PBEsol on HSE06 geometries gives a complex of a Zn vacancy and an Al-for-Zn substitution (V_{Zn}–Al_{Zn}) in wurtzite ZnO (space group P63mc, hexagonal) (charge 0, spin 1/2, about C1 symmetry, nucleus: Zn with 4 O at 1.94 to 2.00 Å, 2.0 Å from the atom with the most spin) (remark: the isotropic part lacks core polarization) an isotropic ⁶⁷Zn hyperfine coupling a of -13.9 MHz and an axial ⁶⁷Zn hyperfine coupling b (A∥ = a + 2b) of -2.15 MHz.